First-principles data

PBEsol run on B2GaInN4 (P1) finished: mean electron mass = 0.30 electron masses
optB88-vdW run on C4Cl3CoGeO4 (R3) finished: mean electron mass = 3.22 electron masses
PBEsol run on Cl6GeSr (R-3m) finished: mean electron mass = 0.40 electron masses
rSCAN run on BO3Y (R-3c) finished: mean electron mass = 1.13 electron masses